DFT results

| formula | symmetry | system | functional | result |
|---|---|---|---|---|
| bixbyite In2O3 | #206 | O self-interstitial, charge +1, spin 1/2, about C1 symmetry, nucleus: In with 6 O at 2.12 to 2.24 Å, 4.62 Å from the atom with the most spin | r²SCAN on HSE06 geometries | quadrupole coupling eQVzz/h of ¹¹⁵In 138 MHz; net spin on the atom (in its Voronoi cell) 0.000 electrons |
| GaInO4Zn | #10 | complex of the O self-interstitial and substitutional Mg on the Zn site, Ga and Zn ordered in rows, charge +1, spin 1/2, about Cs symmetry, nucleus: In with 5 O at 2.07 to 2.20 Å, 2.59 Å from the atom with the most spin | HSE06 | quadrupole coupling eQVzz/h of ¹¹⁵In 198 MHz; field-gradient asymmetry η 0.05; net spin on the atom (in its Voronoi cell) -0.003 electrons; net s spin on the atom (in its PAW sphere) -0.001 electrons; net p spin on the atom (in its PAW sphere) -0.004 electrons |